Computed values

In-Ga-Zn oxide (amorphous, 1:3:6 metal atomic ratio), Ga atom (bonded to 4 O; 3.58 Å from the defect) at interstitial H (charge -1; as H on metal; nearest metals Zn at 1.7 Å, Zn at 1.7 Å, Zn at 2.9 Å, Ga at 3.0 Å and Zn at 3.3 Å)
functional: r²SCAN
remark: not checked against measurements; a learned potential made the glass; usually not the lowest form at this charge; includes a lasting rearrangement of the glass; without the cell's charged background, about 0.2 eV higher per unit of positive charge; with the core hole its sign may differ
Ga 1s XPS binding energy shift (initial-state approximation) referenced to the mean of all Ga sites in the defect-free film: -0.37 eV
ΔEB(Ga 1s, initial state) with respect to the same site in the defect-free cell: 0.01 eV

bulk GaAs (F-43m) in which Mg substitutes for 6.25% of the Ga (N_Mg = 1.4×10²¹ cm⁻³), periodic charge-neutral doping, pristine r2SCAN lattice constants, SOC not included
functional: HSE06 on r2SCAN geometries
remark: not checked against measurements
energy of the L-point electron valley measured from the conduction-band edge, without doping: 0.414 eV
L-valley energy relative to the conduction band edge (doped minus undoped): -0.035 eV

(101) surface of α-cristobalite SiO2 with 4.9 NH2 groups per nm², band of the rock of NH2 bonded to Si (4 modes per cell) at the reacting site after the step N-H* + HfCl4 → N-HfCl3* + HCl, cell area 1.6 nm²
functional: HSE06-D3(BJ)
remark: such values missed their lab check in r2SCAN+rVV10; one of several forms of this termination; the product may have lower forms; less sure, as it couples to atoms that were held
intensity-weighted ⟨ν̃_harm⟩: 871 1/cm

Ti substituting for Si at the metastable form of the coincidence interface of C54 TiSi2(001) with N-terminated TiN(111), area per antisite 1.38 nm², commensurate at 7:19 surface cells, twist angle of 4.2°, in-plane strains of -3.1% and -3.6% in TiN, lattice axes labelled a < b < c
functional: RPBE
remark: the same calculation in r2SCAN missed its lab check; an idealized interface, with no sites tried inside the TiN; the clean interface may be only metastable; the fracture surfaces are metastable; the host has moments that may be an artifact; the conductor would break within itself first
work-of-separation change per antisite atom, Rice–Wang, TiSi2 fracture surface (embrittling if negative): 1.63 eV

bare (111)-oriented rhodium surface, N atom (in C2H6NSi; bonded to 2 C and Si) of reacted SiH3(NMe2) (split into C2H6NSi (on Rh) and 3 × H (on Rh)), adsorbed at a surface density of 1.01 × 10¹⁴ per cm²
functional: PBEsol ΔSCF on r2SCAN+rVV10 geometries
remark: not checked against measurements; other products may be lower
core-level N 1s binding-energy shift (relative to N bonded to 2 C and Si in gaseous SiH3(NMe2), after adding the adsorbate-free surface's work function): -0.77 eV

lithium and vanadium co-doped AlN, rocksalt phase, at 4.17% and 4.17% of the cation sites, respectively, stress-free, Al44Li2V2N48 SQS supercell, one configuration
functional: HSE06 on r2SCAN+rVV10 geometries
remark: not checked against measurements
ΔEv relative to wurtzite (anion alignment): 0.24 eV
conduction band minimum relative to that of the wurtzite phase, anion-aligned: -0.48 eV

bond-cleaving attack of HF on the Si–O bond of the Si cluster model Si(SiH3)3-OH in water, 3 added explicit waters, c(etchant) = 1 mol/L, along the associative path
functional: ωB97M-V/C-PCM//B3LYP-D4
remark: this method missed its lab check; the change with temperature is unreliable
lg(k/s⁻¹) per bond from Eyring theory at 80 °C and c(etchant) = 1 mol/L: -0.5

H-passivated Si(100)-(2×1), each dimer atom bonded to one H, reaction Si-H* + MoCl5 → Si-Cl* + MoHCl4 (ligand's swap with surface hydrogen), 1.18 nm² surface cell
functional: r2SCAN+rVV10
remark: not checked against measurements
adsorption energy before reaction, E(adsorbed) − E(separated): -0.74 eV
reaction energy with both reactants and products at infinite separation: -0.17 eV
reaction energy from separated reactants to adsorbed products, before desorption: -0.61 eV
desorption energy of the gas-phase product: 0.44 eV

non-crystalline Si3N4 with 4.3 surface NH2 and 4.3 surface NH per square nanometer, MoO2Cl2 adsorbed on a full inhibitor layer of methanesulfonic acid (bound by MeSO3H + NH2* → CH3SO3* + NH3; 3.4 per nm²), less one molecule per cell,, 1.16 nm² supercell
functional: rev-vdW-DF2//r2SCAN+rVV10
remark: not checked against measurements; one patch of a glass that a learned potential made; the slab has a lower form
molecular adsorption energy (negative if bound): -0.89 eV

Fe (Im-3m, cubic), decohesion at a (110) layer of antimony atoms substituting for iron, 4.55 Sb atoms/nm² (1 per 4 primitive surface cells), charge-neutral supercell, cleaved between atomic layers 1.97 Å apart
functional: GGA-PBEsol
remark: not checked against measurements
energy per unit cross-sectional area to cleave into two relaxed surfaces: 4.01 J m⁻²

amorphous InGaZnO4 of low density (5.53 g/cm³), In atom (with a share of the trapped electrons; neighbours O at 2.13, 2.15, 2.19 and 2.35 Å; nearest metal In at 3.10 Å; 1.92 Å from the defect) at an O vacancy (charge 0; the missing O was bonded to 2 In and 2 Zn; nearest metals In at 1.6 Å, In at 1.9 Å, Zn at 2.4 Å, Zn at 3.1 Å and Ga at 3.6 Å)
functional: HSE06 ΔSCF on r2SCAN geometries
remark: not checked against measurements; a learned potential made the glass
In 3d core-level binding energy shift relative to the In average in the defect-free film: -0.22 eV

gas-phase dissociative ionization e⁻ + Zn(NHMe) → Zn + NHMe⁺ (rearranged) + 2 e⁻
functional: r2SCAN-D4//ωB97X-D3(BJ)
remark: not checked against measurements
thermochemical onset at 0 K: 6.92 eV